Within MACE-MPA-0 (machine-learned potential), cubic NbRhCu₄ (F4̄3m) is found to have a formation energy from the elements of -0.1 eV atom⁻¹. Within r²SCAN+D3(BJ), ZrV2S3Se3 (P3m1) is found to have a formation energy from the elements of -1.2 eV atom⁻¹. tetragonal Mo₅WCo₂ (P4̄m2) was studied in SevenNet-0 (machine-learned potential), where its formation energy from the elements equals -0.1 eV atom⁻¹. trigonal Mg₃Hg₂ZnTe₆ (P3m1) was studied in vdW-DF2, where its formation energy from the elements equals -0.6 eV atom⁻¹. Within LDA, monoclinic TiTe₂S (P2₁/m) (remark: doubtful: it includes the strain energy of another functional's geometry) is found to have a formation energy from the elements of -0.7 eV atom⁻¹. monoclinic SrCa₂Tl₂As₄ (C2/m) was studied in PET-OMat-S (machine-learned potential), where its formation energy from the elements equals -0.6 eV atom⁻¹. cubic barium hexafluorogermanate (Fm3̄m) was studied in revTPSS, where its formation energy from the elements equals -3.1 eV atom⁻¹. Within r²SCAN, Sr2RuGa (R3m) is found to have a formation energy from the elements of -0.2 eV atom⁻¹. Within PBEsol, L12 CrNi₃ is found to have a formation energy from the elements of 0.0 eV atom⁻¹. orthorhombic Ta₂NbAsP₂ (Amm2) was studied in LDA, where its formation energy from the elements equals -0.9 eV atom⁻¹. trigonal InSbSSe₂ (P3m1) was studied in PET-OMAD-S+D3(BJ) (machine-learned potential), where its formation energy from the elements equals -0.4 eV atom⁻¹. cubic MgTiRuIr (F4̄3m) was studied in r²SCAN, where its formation energy from the elements equals -0.6 eV atom⁻¹. Within optB88-vdW, tetragonal NiCu₆Zn (P4/mmm) (remark: doubtful: it includes the strain energy of another functional's geometry) is found to have a formation energy from the elements of 0.0 eV atom⁻¹. Within SevenNet-0 (machine-learned potential), tetragonal Rb₄SSe (P4/mmm) is found to have a formation energy from the elements of -1.0 eV atom⁻¹. Within HSE06, PdGaO2 (R-3m) is found to have a formation energy from the elements of -1.4 eV atom⁻¹. Within optB88-vdW, monoclinic BaSrH₃Cl (C2/m) (remark: doubtful: it includes the strain energy of another functional's geometry) is found to have a formation energy from the elements of -1.2 eV atom⁻¹. monoclinic K₅AuIBr₃ (Cm) was studied in r²SCAN, where its formation energy from the elements equals -1.7 eV atom⁻¹. Within r²SCAN+rVV10, tetragonal Al₄PAs₂Sb (I4̄) is found to have a formation energy from the elements of -0.5 eV atom⁻¹. tetragonal Cs₂K₂OBr₂ (I4/mmm) was studied in MS-B86bl, where its formation energy from the elements equals -1.5 eV atom⁻¹. Within MACE-MPA-0+D3(BJ) (machine-learned potential), trigonal SrMg₇O₈ (P3m1) is found to have a formation energy from the elements of -2.8 eV atom⁻¹. Within r²SCAN+D4, tetragonal BiSO (I4/mmm) is found to have a formation energy from the elements of -0.9 eV atom⁻¹. cubic HfPd₄Au (F4̄3m) was studied in PBEsol, where its formation energy from the elements equals -0.4 eV atom⁻¹. Within vdW-DF3-opt2, cubic Hf₂PdGa (Fm3̄m) is found to have a formation energy from the elements of -0.5 eV atom⁻¹. rhombohedral AuAgBr₆ (R3̄) was studied in HSE06, where its formation energy from the elements equals -0.1 eV atom⁻¹. Within SCAN, cubic CsK₂As (Fm3̄m) is found to have a formation energy from the elements of -0.4 eV atom⁻¹. tetragonal CuIn₃As₂Se₂ (P4̄m2) was studied in PBEsol, where its formation energy from the elements equals -0.3 eV atom⁻¹. rhombohedral NaYSSe (R3m) was studied in TPSS, where its formation energy from the elements equals -1.9 eV atom⁻¹. Li4ZnN2 (R-3m) was studied in MS1, where its formation energy from the elements equals -0.4 eV atom⁻¹. triclinic Tl₂SiSe₃ (P1̄) was studied in SG4 (remark: doubtful: it includes the strain energy of another functional's geometry), where its formation energy from the elements equals -0.4 eV atom⁻¹. Within SevenNet-0 (machine-learned potential), rhombohedral YIn₃O₆ (R3) is found to have a formation energy from the elements of -2.1 eV atom⁻¹. Within r²SCAN, triclinic Ag₂Zn₂In₂Se₃S₃ (P1) is found to have a formation energy from the elements of -0.7 eV atom⁻¹. Within LDA, Cs2Y2CaMgSe6 (Amm2) (remark: doubtful: it includes the strain energy of another functional's geometry) is found to have a formation energy from the elements of -1.7 eV atom⁻¹.